ZrGeSiO6 (space group P2), at 10 GPa / mBJ (remark: doubtful) / harmonic average of the effective mass of holes over crystal directions: 4.828 m0
akimotoite (MgSiO3) (space group R-3) / DFT-PBEsol (remark: doubtful) / harmonic average of the effective mass of holes over crystal directions: 2.369 m0
quartz-type BeF2 (space group P3_121) / DFT-PBEsol (remark: doubtful) / harmonic average of the effective mass of holes over crystal directions: 6.371 m0
rock-salt BaS (space group Fm-3m), (001)-plane biaxial strain: +1.5%, cell clamped out of plane / DFT-PBE / harmonic average of the effective mass of holes over crystal directions: 0.598 m0
BiScSb2Te6 (space group R3m) / DFT (LDA) / harmonic average of the effective mass of holes over crystal directions: 0.130 m0
Li2TaNbO6 (space group R-3), -1.2% uniaxial strain along [0001] / DFT (LDA) / harmonic average of the effective mass of holes over crystal directions: 1.640 m0
WSnO5 (space group Cm), biaxially strained by +0.75% in the (001) plane / DFT-r2SCAN (remark: doubtful) / harmonic average of the effective mass of holes over crystal directions: 5.600 m0
Mg8S7Se (space group P3m1), uniaxially strained by -1% along [0001] / DFT-r2SCAN / harmonic average of the effective mass of holes over crystal directions: 0.782 m0
Ti2ZrHfO8 (space group C222), biaxially strained by +1% in the (100) plane / DFT-PBE (remark: doubtful) / harmonic average of the effective mass of holes over crystal directions: 2.967 m0
Nb2LiNaO6 (space group R3), biaxially strained by +1% in the (0001) plane / PW91 (remark: doubtful) / harmonic average of the effective mass of holes over crystal directions: 3.123 m0
HgCdPCl (space group Pmm2), (010)-plane biaxial strain: +2.4%, cell clamped out of plane / DFT-PBE (remark: doubtful) / harmonic average of the effective mass of holes over crystal directions: 0.513 m0
hexagonal La2O3 (space group P-3m1), +2% uniaxial strain along [0001] / DFT-PBE (remark: doubtful) / harmonic average of the effective mass of holes over crystal directions: 1.843 m0
SnGe3Si2N8 (space group Pm), uniaxially strained by -1.5% along [100] / TPSS (remark: doubtful) / harmonic average of the effective mass of holes over crystal directions: 1.596 m0
AlB7N8 (space group Cm), at 4 GPa / GLLB-SC (remark: doubtful) / harmonic average of the effective mass of holes over crystal directions: 1.081 m0
Ge5Si7 (space group P3m1) / DFT-PBEsol (remark: doubtful: the gap is so narrow that the bands may be inverted) / harmonic average of the effective mass of holes over crystal directions: 0.176 m0
SnTiPb2O6 (space group R3m) / DFT-PBE / harmonic average of the effective mass of holes over crystal directions: 0.856 m0